Compound, System, Functional, Remark, Energy of the crystal that it was cut from relative to the bulk monoclinic (P21/c) phase [meV per cation]
unsupported (112) nanosheet comprising 8 cationic layers of t-HfO2 (P42/nmc), "reference cell for hkl: 3.6 × 3.6 × 5.2 Å, adsorbate loading per face: 2 H2O per 36 Å²", r2SCAN+rVV10, not checked against measurements, 127.8
a free-standing (111) film of 10 cation layers cut from polar orthorhombic (Pca21) ZrO2, "polar axis c, bare", one-shot HSE06 on r2SCAN+rVV10 orbitals and geometries, not checked against measurements, 62.4
a free-standing (112) film of 8 cation layers cut from tetragonal (P42/nmc) Hf0.5Zr0.5O2, "indexed on a 3.6 × 3.6 × 5.2 Å cell, Hf and Zr in alternate planes, with 5 H2O taken up on each face per 37 Å² cell", r2SCAN+rVV10, not checked against measurements, 94.9